Computed values

compound & symmetry & theory & remark & heat of formation [eV per atom] \\
\hline
Cs$_2$PdH$_4$ (cesium palladium hydride) & I4/mmm, no. 139 & SevenNet-l3i5 (machine-learned potential) & - & -0.28 \\
ordered TiMnCoSn$_{0.25}$Ge$_{0.75}$ & P$\bar{4}$3m, no. 215 & r²SCAN+rVV10 & - & -0.32 \\
FeRu4Co4Ni & P4/m & TM & doubtful: it includes the strain energy of another functional's geometry & 0.20 \\
Zn$_2$AgF$_5$ (zinc silver fluoride) & Cmcm, no. 63 & HSE & - & -2.13 \\
intermetallic Cs$_5$Hg$_{19}$ & I4/m, no. 87 & LDA & doubtful: it includes the strain energy of another functional's geometry & -0.21 \\
Ti6VMoC6N2 & Pm & r²SCAN & - & -1.12 \\
TaNb$_2$WO$_8$ (tantalum niobium tungsten oxide) & Imm2, no. 44 & rev-vdW-DF2 & - & -2.36 \\
ordered InTe$_{0.75}$S$_{0.25}$ & Fmm2, no. 42 & GGA-PBEsol & - & -0.28 \\